Calculations on the reaction O-H* + Zr(OMe)4 → O-Zr(OMe)3* + MeOH (first ligand exchange) on hydroxylated α-Al2O3(0001) (15.3 bridging OH nm⁻²) (in-plane supercell area of 1.37 nm²) with r²SCAN+rVV10 yield a length of the new Zr-O bond in the product of 2.06 Å.